Calculated properties

formula & symmetry & system & method & net spin moment [Bohr magnetons per atom] \\
\hline
YCr2Ge2 & I4/mmm & at 7.5 GPa & PBEsol & 0.0 \\
MnCdS₂ & Cm & -1% equibiaxial strain in (100) & SCAN & 0.0 \\